[r²SCAN+rVV10] MnIr₃Al₂ (No. 164): net spin moment = 0.71 μB per atom
[BEEF-vdW] Ba₂HfFeO₆ (No. 225): net spin moment = 0.40 μB per atom
[DFT-PBEsol] B2 NiMn (No. 221), +4.5% uniaxial strain along [001]: net spin moment = 2.16 μB per atom
[r²SCAN+SOC] EuAl₂GaSi (No. 107): net spin moment = 1.41 μB per atom
[DFT (LDA)] TiV₂Co₆Sn₃ (No. 71), at 8 GPa: net spin moment = 0.53 μB per atom
[optPBE-vdW] ZrMnAu₄ (No. 12): net spin moment = 0.71 μB per atom
[PBEsol+SOC] TaMoCo₄ (No. 216), on the lattice of HfMoCo4: net spin moment = 0.24 μB per atom
[SCAN+rVV10] Au₇Co (No. 225) (remark: not the ground state): net spin moment = 0.26 μB per atom